Formula, Symmetry, Theory, Remark, Result
Co6RuPtC2, P4/mmm, PBEsol, doubtful, net magnetic moment μ 0.70 Bohr magnetons per atom
MgCdTe2, P3m1, PBE, without LO-TO splitting, highest phonon wavenumber at q = 0 (without LO–TO splitting) 236 cm^-1